First-principles data

According to DFT-PBEsol, the (110) surface of PbLi2Sn in Fm-3m (5.0 Å film) has a surface energy σ of 0.50 J m⁻².
At the PET-OMat-S (machine-learned potential) level, a (100)-oriented Hf₂CSi surface in Pmn2₁ (6.4 Å thick) shows a surface energy σ of 2.12 J m⁻².
At the PET-OMAD-S (machine-learned potential) level, a (001)-oriented OsSbSe surface in P2₁/c (8.9 Å thick) shows a surface energy σ of 1.18 J m⁻².
At the DFT-PBEsol level, the (10-10) surface of ZrTaN2 in P-3m1 (5.2 Å film) shows a surface energy σ of 1.87 J m⁻².
According to DFT-PBEsol, the (010) surface of orthorhombic PtSi in Pnma (3.6 Å film) has a surface energy σ of 1.38 J m⁻².
According to PET-OMat-S (machine-learned potential), a (001)-oriented ordered ZrGe₀.₅Si₁.₅ surface in C2/m (22.3 Å thick) has a surface energy σ of 1.35 J m⁻².
According to rev-vdW-DF2, a (11-20)-oriented PtCoO₂ surface in R-3m (8.6 Å thick) (remark: doubtful: it includes the strain energy of another functional's geometry) has a surface energy σ of 2.02 J m⁻².
According to DFT (LDA), the (11-20) surface of rhombohedral Al4C3 in R-3m (6.7 Å film) (remark: doubtful: it includes the strain energy of another functional's geometry) has a surface energy σ of 2.05 J m⁻².
At the revPBE level, a (110)-oriented LiZn surface in Pm-3m (10.7 Å thick) (remark: doubtful: it includes the strain energy of another functional's geometry) shows a surface energy σ of 0.58 J m⁻².
At the MACE-MPA-0 (machine-learned potential) level, a (110)-oriented C1b NiMnSb surface (10.4 Å thick) shows a surface energy σ of 1.09 J m⁻².
According to DFT-PBEsol, the (10-10) surface of CsCdBr3 in P63/mmc (19.8 Å film) has a surface energy σ of 0.08 J m⁻².
According to PET-OMAD-S (machine-learned potential), a (010)-oriented TaW₂Mo₂ surface in Fmm2 (4.5 Å thick) has a surface energy σ of 2.99 J m⁻².
Measurements on Cu (Fm-3m) find a mean surface energy of 1.67 J/m² (solid-vapour, used for boundary data at 1065 C). At the DFT (LDA) level, a (311)-oriented fcc copper surface (7.5 Å thick) (remark: doubtful: it includes the strain energy of another functional's geometry) shows a surface energy σ of 2.13 J m⁻².
At the PW91 level, a (010)-oriented IrPd₃ surface in P2₁/m (5.8 Å thick) (remark: doubtful: it includes the strain energy of another functional's geometry) shows a surface energy σ of 1.79 J m⁻².
At the DFT-PBE level, a (001)-oriented B20 nickel monosilicide surface (6.7 Å thick) (remark: doubtful: it includes the strain energy of another functional's geometry) shows a surface energy σ of 0.81 J m⁻².
At the SevenNet-0 (machine-learned potential) level, a (110)-oriented ScGaAl₂P₄ surface in P4/mmm (5.2 Å thick) shows a surface energy σ of 0.45 J m⁻².
According to DFT-PBEsol, a (110)-oriented Ti₂CN surface in P4/mmm (8.5 Å thick) has a surface energy σ of 1.62 J m⁻².
According to MACE-MPA-0 (machine-learned potential), a (11-20)-oriented Ag₃Ge surface in P-6m2 (4.3 Å thick) has a surface energy σ of 0.67 J m⁻².
At the DFT-PBE level, the (100) surface of YNbO4 in P21 (5.1 Å film) (remark: doubtful: it includes the strain energy of another functional's geometry) shows a surface energy σ of 0.87 J m⁻².
At the DFT-PBEsol level, a (11-20)-oriented CoCu surface in P-6m2 (8.6 Å thick) shows a surface energy σ of 2.35 J m⁻².
At the MACE-MPA-0 (machine-learned potential) level, the (001) surface of SnGeO4 in P-421m (12.2 Å film) shows a surface energy σ of 2.09 J m⁻².
According to DFT-PBEsol, a (11-20)-oriented HfZrCN surface in P3m1 (6.4 Å thick) has a surface energy σ of 3.05 J m⁻².
According to PBE+D3(BJ), the (100) surface of LaLuS3 in P21/m (20.6 Å film) (remark: doubtful: it includes the strain energy of another functional's geometry) has a surface energy σ of 0.91 J m⁻².
At the PET-MAD-S 1.6 (machine-learned potential) level, the (110) surface of YScN2 in P4/mmm (9.5 Å film) shows a surface energy σ of 1.08 J m⁻².
At the PET-OMAD-S (machine-learned potential) level, the (010) surface of ZrTiSi2 in Pmc21 (15.4 Å film) shows a surface energy σ of 2.33 J m⁻².
According to MEAM (force field), a (11-20)-oriented Co₂Cu surface in P-3m1 (6.2 Å thick) has a surface energy σ of 1.86 J m⁻².
According to MACE-MPA-0 (machine-learned potential), a (10-10) slab of cobalt digermanide (CoGe₂) in P-3m1 (13.1 Å thick) has a surface energy σ of 0.40 J m⁻².
According to DFT-r2SCAN, a (110)-oriented InAlGaAs₃ surface in C222₁ (16.5 Å thick) (remark: doubtful: it includes the strain energy of another functional's geometry) has a surface energy σ of 1.29 J m⁻².
According to DFT-PBEsol, a (010)-oriented In₂GaP₂As surface in Imm2 (6.1 Å thick) has a surface energy σ of 0.76 J m⁻².
When Si3N4 (phase not stated) is measured, the mean surface energy is 1.8 J/m² (powder, clean, not oxidised). According to rVV10, a (0001)-oriented β-trisilicon tetranitride surface (7.3 Å thick) (remark: doubtful: it includes the strain energy of another functional's geometry) has a surface energy σ of 2.92 J m⁻².
At the AM05 level, a (001)-oriented ZrTa₂C₃ surface in Immm (14.5 Å thick) (remark: doubtful: it includes the strain energy of another functional's geometry) shows a surface energy σ of 3.99 J m⁻².
According to DFT-PBEsol, a (110)-oriented PtCuAl₄ surface in Cmme (4.4 Å thick) has a surface energy σ of 1.30 J m⁻².